gallium nitride, Sn(Ga)–Hᵢ pair, charge 0, Cs symmetry
functional: r2SCAN
bond length r(H–Sn) at the defect centre (72-site cell, one-point Brillouin-zone sampling): 1.823 angstrom
total magnetic moment (spin contribution): 0 μ_B

surface reaction CH₂CN_ads → CHCN_ads + H_ads on single-crystal Cu(111)
functional: harmonic transition-state theory on r2SCAN+rVV10//rev-vdW-DF2
remark: the same calculation in rev-vdW-DF2 missed its lab check on barriers
log10 of the forward rate constant in s⁻¹ at 200 °C: 0.5
log10 of the forward rate constant in s⁻¹ at 300 °C: 2.7
log10 of the forward rate constant in s⁻¹ at 400 °C: 4.2
lg(k_rev/s⁻¹) at 300 °C, site-normalised, unit coverages: 5.0

Si(001)-(2×1):H surface, apart from the reacting sites, reaction GeCl4(g) → GeCl3* + Cl* (dissociative adsorption) at the two atoms of one dimer (bare Ge and bare Ge), 2.36 nm² cell
functional: transition-state theory on HSE06-D3(BJ)//r2SCAN+rVV10
remark: r2SCAN+rVV10 missed its lab check on barriers
log₁₀ of the first-order rate constant for reaction from the adsorbed state, in s⁻¹, at 800 °C: 11.3
log₁₀ of the first-order rate constant for reaction from the adsorbed state, in s⁻¹, at 1000 °C: 11.5

cubic rocksalt (B1) GaN with 8.33% erbium substitution on the cation sublattice, stress-free, one quasi-random Ga44Er4N48 cell
functional: PBEsol
remark: not checked against measurements
a-axis lattice parameter: 4.284 angstrom

gaseous ReO2Me, name: methyldioxorhenium
functional: binary-encounter-Bethe (BEB) theory on Hartree-Fock orbitals with an ωB97M-V threshold
remark: not checked against measurements; Hartree-Fock's electronic state may differ from DFT's
electron-impact ionisation rate coefficient for Maxwellian electrons at kT = 2 eV: 1.9e-16 m³/s
electron-impact ionisation rate coefficient for Maxwellian electrons at kT = 3 eV: 1.5e-15 m³/s
electron-impact ionisation rate coefficient for Maxwellian electrons at kT = 5 eV: 1e-14 m³/s
electron-impact ionisation rate coefficient for Maxwellian electrons at kT = 10 eV: 5.8e-14 m³/s

adsorbed CHCHCH on the Si-terminated (011) facet of IrSi (axes chosen so that b < a < c)
functional: RPBE//rev-vdW-DF2
remark: the same calculation in rev-vdW-DF2 missed its lab check
formation energy with CH₄(g) and H₂(g) as reference states: 3.82 eV

amorphous In-Ga-Zn oxide (In:Ga:Zn = 1:4:1), O atom (of a hydroxyl; neighbours Ga at 1.85 Å (which has 4 O), In at 2.11 Å (5 O); H at 1.020 Å; 1.02 Å from the defect) at interstitial H (charge +1; as a hydroxyl; nearest metals In at 2.4 Å, Ga at 2.5 Å, Ga at 2.6 Å, Ga at 2.8 Å and Ga at 3.0 Å)
functional: r2SCAN
remark: not checked against measurements; a learned potential made the glass; without the cell's charged background, about 0.2 eV higher per unit of positive charge; with the core hole its sign may differ
initial-state O 1s core-level binding energy shift relative to the O average in the defect-free film: 0.66 eV
initial-state ΔBE(O 1s) vs. the same atom without the defect: 1.42 eV

amorphous Al₂O₃ surface bearing 7.2 OH groups per nm², reaction [C4H9O3P]H* + Ru(EtCp)2 → [C4H9O3P]Ru(EtCp)* + EtCpH (Ru(EtCp)2 = bis(ethylcyclopentadienyl)ruthenium) at a full inhibitor layer of butylphosphonic acid (bound by BuPO3H2 + OH* → PC4H10O3* + H2O; 5.4 per nm²), 1.11 nm² cell
functional: r2SCAN+rVV10
remark: not checked against measurements; one patch of a glass that a learned potential made; the reference layer relaxed to a lower form; the separated products may be too high; the slab has a lower form
ΔE_rxn (separated reactants → separated products): 2.65 eV

clean (110) surface of tungsten, reaction toluidine → C7H8N* + H* (by C-H scission; toluidine = p-toluidine), 1.13 nm² cell
functional: RPBE//r2SCAN+rVV10
remark: r2SCAN+rVV10 missed its lab check on barriers
activation barrier relative to the adsorbed state: 0.80 eV
energy of the transition state with respect to the separated reactants: -0.46 eV

formation of rearranged CF₃CH₂⁺ from CH₃CF₃⁺ by H-atom loss in the gas phase, parent molecule: 1,1,1-trifluoroethane
functional: ωB97M-V//ωB97X-D3(BJ)
remark: not checked against measurements
reaction energy for dissociation at 0 K: 1.11 eV

reaction Al(CH3CH(CH2)CH3)2(dmap)* → Al(CH3CH(CH2)CH3)(dmap)* + CH3CH(CH2)CH3* on Al/Ni-terminated NiAl(110), dmap: 1-dimethylamino-2-propoxide
functional: optB88-vdW//rev-vdW-DF2
remark: the same calculation in rev-vdW-DF2 missed its lab check
activation energy (Ea) relative to the adsorbed reactant state: 0.46 eV
apparent activation barrier, referenced to the gas-phase reactant: -1.56 eV

layered hexagonal Al₀.₆₇Sc₀.₃₃N doped with 16.7 cat% Ga, held flat, stress-free, one quasi-random Al24Sc16Ga8N48 cell
functional: r2SCAN+rVV10
effective coordination number of N: 4.5
average bond distance of N to its bonded neighbors: 2.021 angstrom

unimolecular decomposition of GeCl(OH)₂(g) to Ge(OH)₂(g) and Cl(g)
functional: r2SCAN-D4//ωB97X-D3(BJ)
remark: not checked against measurements
bond dissociation energy (BDE) at 0 K: 2.07 eV

interstitial H in amorphous Ga-Zn oxide (Ga:Zn = 1:2), Fermi level at the conduction band minimum, against ½H2
functional: HSE06
remark: a learned potential made the glass; the activation energy is too high, to judge by measurements
standard deviation over samples of the lowest formation energy plus long-range migration barrier, charge +1: 0.14 eV

gas-phase reaction SbMe3 + NH3 → SbMe2(NH2) + CH4
functional: CCSD(T)//PBE0-D3(BJ)
remark: not checked against measurements; the barrier from the reactants' complex may be much higher
single-step enthalpy of the transition state relative to separated reactants at 298 K: 199.5 kJ/mol

amorphous InGaZnO4 of low density (4.75 g/cm³), Zn atom (bonded to 4 O; 3.88 Å from the defect) at an O vacancy holding two H (charge 0; as two H on metals; the missing O was bonded to 1 Ga and 2 Zn; nearest metals Ga at 1.8 Å, Zn at 2.0 Å, Zn at 2.8 Å, In at 2.9 Å and Ga at 3.7 Å)
functional: r2SCAN
remark: such values missed their lab check; a learned potential made the glass
⁶⁷Zn C_Q: -18.7 MHz
electric field gradient asymmetry parameter: 0.18